First-principles data

| Formula | Symmetry | Method | Remark | Result |
|---|---|---|---|---|
| ZnGaAlTe₄ | I-4 | r2SCAN + spin-orbit coupling | - | a-axis Seebeck coefficient α_a (undoped, T = 600 K) -148 μV/K; intrinsic c-axis thermopower at 600 K -6 μV/K |
| Ce(SO4)2·4H2O | Fddd | r2SCAN + spin-orbit coupling | The undoped crystal's own electrons and holes change the coefficient by 10 μV/K or more up to 10¹⁸ per cm³ at 900 K, and the second set's often at heavier doping and lower temperature too. Those values hang on the gap, and on giving electrons and holes the same relaxation time. r2SCAN usually makes a gap too narrow. HSE06 gives these bands a gap of 2.56 eV; The holes are so heavy that they may hop rather than move in bands, which the calculation assumes | a-axis Seebeck coefficient α_a (undoped, T = 600 K) 1166 μV/K; Seebeck coefficient S_b of the undoped material at 600 K 1008 μV/K |
| Ca₂MgAs₂ | Cmc2₁ | HSE06 + spin-orbit coupling | - | intrinsic c-axis thermopower at 900 K 76 μV/K |
| Bi₂Ge₃S₆ | C2/m | r2SCAN + spin-orbit coupling | The undoped crystal's own electrons and holes change the coefficient by 10 μV/K or more up to 10¹⁸ per cm³ at 300 K, up to 10¹⁹ at 600 K and up to 10²⁰ at 900 K, and the second set's often at heavier doping and lower temperature too. Those values, of which some even have their sign reversed, hang on the gap, and on giving electrons and holes the same relaxation time. r2SCAN usually makes a gap too narrow. HSE06 gives these bands a gap of 0.38 eV | undoped Seebeck coefficient along the third-best conducting direction at 300 K 95 μV/K; undoped Seebeck coefficient along the third-best conducting direction at 600 K 203 μV/K; undoped Seebeck coefficient along the third-best conducting direction at 900 K 199 μV/K |
| NaLi₃Si₆ | Pnma | r2SCAN + spin-orbit coupling | The undoped crystal's own electrons and holes change the coefficient by 10 μV/K or more up to 10¹⁸ per cm³ at 300 K, up to 10¹⁹ at 600 K and up to 10²⁰ at 900 K, and the second set's often at heavier doping and lower temperature too. Those values hang on the gap, and on giving electrons and holes the same relaxation time. r2SCAN usually makes a gap too narrow. HSE06 gives these bands a gap of 0.47 eV | undoped Seebeck coefficient at 600 K 24 μV/K; undoped Seebeck coefficient at 900 K 8 μV/K |
| YSc3S6 | P21/m | HSE06 + spin-orbit coupling | - | undoped Seebeck coefficient along the third-best conducting direction at 900 K -7 μV/K |
| Pb₂Te₃ | C2/c | r2SCAN + spin-orbit coupling | The undoped crystal's own electrons and holes change the coefficient by 10 μV/K or more up to 10¹⁸ per cm³ at 300 K, up to 10¹⁹ at 600 K and up to 10²⁰ at 900 K, and the second set's often at heavier doping and lower temperature too. Those values hang on the gap, and on giving electrons and holes the same relaxation time. r2SCAN usually makes a gap too narrow. HSE06 gives these bands a gap of 0.42 eV | undoped Seebeck coefficient at 900 K 8 μV/K |
| InSb₃S₆ | P2₁/m | r2SCAN + spin-orbit coupling | The undoped crystal's own electrons and holes change the coefficient by 10 μV/K or more up to 10¹⁸ per cm³ at 900 K, and the second set's often at heavier doping and lower temperature too. Those values hang on the gap, and on giving electrons and holes the same relaxation time. r2SCAN usually makes a gap too narrow. HSE06 gives these bands a gap of 1.73 eV | undoped Seebeck coefficient at 600 K -425 μV/K |
| Sb2S3 | P-1 | r2SCAN + spin-orbit coupling | - | undoped Seebeck coefficient at 900 K -426 μV/K |
| Hf₂TiS₆ | C2/m | r2SCAN + spin-orbit coupling | The undoped crystal's own electrons and holes change the coefficient by 10 μV/K or more up to 10¹⁸ per cm³ at 600 K and up to 10¹⁹ at 900 K, and the second set's often at heavier doping and lower temperature too. Those values hang on the gap, and on giving electrons and holes the same relaxation time. r2SCAN usually makes a gap too narrow. HSE06 gives these bands a gap of 1.28 eV | Seebeck coefficient α (undoped, direction of maximum σ, T = 300 K) 1093 μV/K; S (undoped, second-best conducting axis, 300 K) -994 μV/K |
| Sb₂SiTe₄ | R-3m | HSE06 + spin-orbit coupling | - | a-axis Seebeck coefficient α_a (undoped, T = 600 K) 32 μV/K; intrinsic c-axis thermopower at 900 K 146 μV/K |
| γ-indium(III) selenide | - | HSE06 + spin-orbit coupling | - | undoped Seebeck coefficient at 900 K -947 μV/K |